{"compound": "complex of Zr(CH3)Cl3 with Ga(CH3)2Cl formed when ZrCl4 and Ga(CH3)3 exchange ligands in the gas phase", "system": "spin-zero state", "method": "ωB97X-D3(BJ)", "r_Zr–Cl (bond cleaved in the reaction) [Å]": 2.58, "Mayer bond order (MBO) of the Zr–Cl bond cleaved during the reaction": 0.58, "r_Ga–C (bond cleaved in the reaction) [Å]": 4.38, "Mayer bond order (MBO) of the Ga–C bond cleaved during the reaction": 0.00, "Zr–C distance (bond formed in the reaction) [Å]": 2.17, "MBO(Zr–C) for the bond formed during the reaction": 1.16}
{"compound": "gas-phase TS for protolytic formation of ZrClI3 from ZrCl2I2 and HI with release of HCl", "system": "along the singlet reaction coordinate", "method": "ωB97X-D3(BJ)", "distance between the Zr and Cl atoms of the bond being broken [Å]": 2.53, "Mayer bond order of the breaking Zr–Cl bond": 0.67, "distance between the H and I atoms of the bond being broken [Å]": 1.84, "Mayer bond order of the breaking H–I bond": 0.52, "r_Zr–I (forming bond) [Å]": 2.94, "forming-bond Zr-I Mayer BO": 0.62}